Calculated properties

## ordered AgAl0.75Ga0.25Te2 (space group Cm, monoclinic), -1.5% [001] uniaxial strain
DFT (r2SCAN) results
near-Fermi-level density of states (DOS, window half-width ≈ 0.4 eV): 0.068 states/eV per atom
E_strain: 1.024 meV atom⁻¹
uniaxial stress (tension positive): -0.698 GPa

## Al3Co2Cu (space group I4/mmm, tetragonal), +6.75% shear, axes [100] and [001]
HISS results
near-Fermi-level density of states (DOS, window half-width ≈ 0.4 eV): 0.266 states/eV per atom
E_strain: 23.74 meV atom⁻¹
shear stress component: 9.765 GPa